According to r2SCAN, Ti2W2Co2CuAg in Pm (2 + 2 superlattice) has a density of states within about 0.4 eV of the Fermi level of 0.740 states/eV per atom.
According to mBEEF, the Ta-Nb-Co-Ru compound TaNbCo₃Ru in P2/m (periodic 1/1 multilayer) has a density of states within about 0.4 eV of the Fermi level of 0.904 states/eV per atom, a spin polarisation near the Fermi level of 1.67 % and a largest spin moment on one atom of 1.453 μB.
At the r2SCAN level, ordered Ba₀.₅Ca₀.₅Pt₂BiSb in Pm (periodic 1/1 multilayer) shows a density of states within about 0.4 eV of the Fermi level of 0.469 states/eV per atom.
At the PBEsol level, the V-Ag-Au compound VAgAu in C2/m (periodic 2/2 multilayer) shows a density of states within about 0.4 eV of the Fermi level of 0.692 states/eV per atom.
According to TM, Fe2Co2Ni3Pd3 in Pm (1 + 1 superlattice) has a density of states within about 0.4 eV of the Fermi level of 0.989 states/eV per atom, a spin polarisation near the Fermi level of -66.29 % and a largest spin moment on one atom of 2.781 μB.
At the LDA+SOC level, the hafnium vanadium telluride HfVTe₄ in P3̄m1 (periodic 2/2 multilayer) shows a density of states within about 0.4 eV of the Fermi level of 0.661 states/eV per atom, a largest spin moment on one atom of 1.376 μB and a largest orbital moment on one atom, in size of 0.034 μB.
At the mBEEF level, the Ta-Zn-Pt compound Ta₂Zn₃Pt₃ in Pmm2 (periodic 1/1 multilayer) shows a density of states within about 0.4 eV of the Fermi level of 0.517 states/eV per atom.
At the LDA level, the tantalum tungsten arsenide TaWAs₂ in Pmc2₁ (periodic 1/1 multilayer) shows a density of states within about 0.4 eV of the Fermi level of 0.420 states/eV per atom.
According to HSE06, the zirconium platinum cobalt silicide Zr₂PtCo₃Si₄ in P4̄m2 has a density of states within about 0.4 eV of the Fermi level of 0.305 states/eV per atom.
At the HSE12 level, the iron aluminum silicide Fe₃AlSi₂ in P4/mmm shows a density of states within about 0.4 eV of the Fermi level of 0.163 states/eV per atom.
According to r2SCAN, the ytterbium europium bismuth oxide Yb₂Eu₂Bi₂O in I4/mmm (periodic 1/1 multilayer) (remark: 4f moments left out) has a density of states within about 0.4 eV of the Fermi level of 1.499 states/eV per atom, a spin polarisation near the Fermi level of 99.05 % and a largest spin moment on one atom of 6.564 μB.
According to BLYP, the Nb-Cr-Rh compound Nb₂CrRh in P4/mmm has a density of states within about 0.4 eV of the Fermi level of 0.825 states/eV per atom.